PBEsol run on ordered Ga0.25Al0.75Sb (space group Pmm2, No. 25), neutral Ga antisite on the Al site (site 1 of 2), relative to the pure elements, supercell of 32 atoms finished: defect formation energy = 0.01 eV
r²SCAN run on BaSrBiAt (space group R3m, No. 160), neutral Ba antisite on the Sr site, relative to the pure elements, supercell of 28 atoms finished: defect formation energy = -0.21 eV
PBEsol run on La6Al2O (space group Fm-3m), neutral La interstitial, 36-atom cell, from the pure elements (remark: doubtful) finished: defect formation energy = 1.72 eV
r²SCAN run on Ag9In2Bi (space group P4/mmm, No. 123), neutral vacant Ag site (site 2 of 4), relative to the pure elements, supercell of 24 atoms finished: defect formation energy = 0.61 eV
MACE-MPA-0 (machine-learned potential) run on ordered Si0.5Ge0.25Sn0.25 (space group P3m1, No. 156), neutral vacant Sn site (next to 4 Si), relative to the pure elements, supercell of 36 atoms finished: defect formation energy = 1.90 eV
PBEsol run on Ag12Ga3Sn (space group P4/mmm), neutral Ag-on-Ga antisite (site 1 of 2), 32-atom cell, from the pure elements (remark: doubtful) finished: defect formation energy = -0.01 eV
SevenNet-l3i5 (machine-learned potential) run on La3CdAlS7 (space group P6_3, No. 173), neutral Li in an interstitial position, relative to the pure elements, supercell of 24 atoms finished: defect formation energy = -0.67 eV
PBEsol run on ordered CoNiGe0.5Si1.5 (space group Pm, No. 6), neutral Si antisite on the Ge site, relative to the pure elements, supercell of 32 atoms finished: defect formation energy = -0.58 eV
PBEsol run on Tl2CuAsO4 (space group P2_1, No. 4), neutral vacant Tl site (3-fold site), relative to the pure elements, supercell of 32 atoms finished: defect formation energy = 1.76 eV
rVV10 run on WMo2SnS8 (space group P3m1, No. 156), neutral S antisite on the Mo site (site 1 of 2), relative to the pure elements, supercell of 36 atoms finished: defect formation energy = 4.89 eV
r2SCAN+D3(BJ) run on CaB2SnO6 (space group R-3, No. 148), neutral vacant B site, relative to the pure elements, supercell of 40 atoms (remark: doubtful: it includes the strain energy of another functional's geometry) finished: defect formation energy = 11.06 eV
LDA run on lithium aluminum diselenide (space group Pna2_1, No. 33), neutral vacant Se site (site 1 of 2), relative to the pure elements, supercell of 32 atoms (remark: doubtful: it includes the strain energy of another functional's geometry) finished: defect formation energy = 3.48 eV
r²SCAN run on PdAu4Ag5 (space group P4/mmm, No. 123), neutral Pd antisite on the Au site (site 2 of 2), relative to the pure elements, supercell of 40 atoms finished: defect formation energy = -0.21 eV
PET-OMat-S (machine-learned potential) run on Sr2Rh4NiSb3 (space group P-4m2, No. 115), neutral Sr antisite on the Rh site (site 3 of 3), relative to the pure elements, supercell of 30 atoms finished: defect formation energy = 1.80 eV
r2SCAN+D3(BJ) run on Nb6WAl (space group Pm-3, No. 200), neutral Al antisite on the W site, relative to the pure elements, supercell of 32 atoms finished: defect formation energy = -1.11 eV
OFR2 run on C49 TiSi2 (space group Cmcm), neutral Ti vacancy, 30-atom cell, Ti-rich (remark: doubtful: it includes the strain energy of another functional's geometry) finished: defect formation energy = 2.85 eV